Simulation summary

Compound & Case & Theory & Remark & Bond distance R(Ta–H) [Å] & Lower end of the Ta–Ta bond-length range [Å] & Largest bonded Ta–Ta distance [Å] & d(Ta–C_ads) [Å] \\
\hline
clean Ta(110) & surface Ta atom (bonded to H and 10 Ta, and to C of the adsorbate; 0.1 Å above the adsorbate-free surface's top heavy atom; one of 3 alike) beside the adsorbed product of the step Et* → CH2=CH2* + H* (earlier: Et is adsorbed alone), 0.81 nm⁻² coverage & r²SCAN+rVV10 & the product may have lower forms & 2.14 & 2.82 & 3.34 & 2.24 \\